First-principles data

When H at the O site in amorphous HfO₂ and amorphous SiO₂ between TiN(001) electrodes with 1.7 additional O per nm² (distance 2.1 Å to the electrode's outermost atomic plane, interface 2 with amorphous SiO₂, bonds to 1 Si + 1 Ti, 8.6×10¹³ cm⁻²) is calculated with DFT-HSE06 (remark: one site in one model; not checked against measurements), the formation energy with EF at the electrode Fermi level, relative to H₂ and O₂ molecules is 4.30 eV.